compound  case  theory  remark  energy change from the bare film (per O replaced by NH, taking up NH3 and giving off H2O, negative if favorable) [eV]
slab model of the tetragonal ZrO2 (112) surface (P42/nmc, free-standing, 8 cation layers)  planes indexed using lattice constants 3.6, 3.6, 5.2 Å, surface oxygen replaced by NH, 1 on each face of the 37 Å² cell  r²SCAN+rVV10  not checked against measurements; the bare film is only metastable  0.916